Calculated properties

Crystal & Symmetry & Case & Theory & Volume [Å3/atom] \\
\hline
La$_{2}$Lu$_{2}$Ge$_{3}$ & P-6m2 & at 1.5 GPa & GGA-PBE & 30.8 \\